HSE06 predicts that bcc Sn has an electronic DOS in a window of about ±0.2 eV centered on the Fermi energy of 0.512 states/eV per atom and an average Fermi velocity of 16.95 10⁵ m/s.
LDA gives TaCoNiPt in F-43m an electronic DOS in a window of about ±0.2 eV centered on the Fermi energy of 0.595 states/eV per atom and an average Fermi velocity of 3.254 10⁵ m/s.
LAK gives Ba$_2$IrPtS$_6$ in #225 (remark: doubtful) an electronic DOS in a window of about ±0.2 eV centered on the Fermi energy of 1.357 states/eV per atom.
PBEsol gives Sc4Pt2PdNi in R-3m (at 4 GPa) an electronic DOS in a window of about ±0.2 eV centered on the Fermi energy of 0.666 states/eV per atom.
MS-B86bl predicts that Ni$_4$PtAl$_3$ in #123 has an electronic DOS in a window of about ±0.2 eV centered on the Fermi energy of 0.437 states/eV per atom.
r²SCAN predicts that Fe4Ir in I4/m (-2.4% biaxial strain in the (100) plane) has an electronic DOS in a window of about ±0.2 eV centered on the Fermi energy of 0.553 states/eV per atom, a spin polarization ratio near the Fermi energy of 8.16 % and a largest local spin magnetic moment μ$_{spin}$ of 2.759 Bohr magnetons.
LDA gives Hg$_2$PoTe in #123 (uniaxially strained by +2% along [110]) an electronic DOS in a window of about ±0.2 eV centered on the Fermi energy of 0.571 states/eV per atom, an average Fermi velocity of 7.704 10⁵ m/s, an elastic strain energy of 4.150 meV/atom and a σ (uniaxial, tension positive) of 2.183 GPa.
HISS gives Au$_7$Li in #139 an electronic DOS in a window of about ±0.2 eV centered on the Fermi energy of 0.239 states/eV per atom.
r²SCAN predicts that Co$_5$Ru$_4$ in #139 has an electronic DOS in a window of about ±0.2 eV centered on the Fermi energy of 0.886 states/eV per atom, a spin polarization ratio near the Fermi energy of -18.26 % and a largest local spin magnetic moment μ$_{spin}$ of 1.950 Bohr magnetons.
PBEsol gives WV$_2$C in #63 (+3% strain along [100], no Poisson relaxation) an electronic DOS in a window of about ±0.2 eV centered on the Fermi energy of 0.495 states/eV per atom, an elastic strain energy of 14.55 meV/atom and a σ (uniaxial, tension positive) of 14.00 GPa.
PBEsol gives InTa3Bi5 in P6/mmm (remark: doubtful) an electronic DOS in a window of about ±0.2 eV centered on the Fermi energy of 0.535 states/eV per atom.
HSE06 gives PtRhNiAl$_3$ in #99 (uniaxially strained by +2.4% along [110]) an electronic DOS in a window of about ±0.2 eV centered on the Fermi energy of 0.268 states/eV per atom, an elastic strain energy of 4.877 meV/atom and a σ (uniaxial, tension positive) of 4.367 GPa.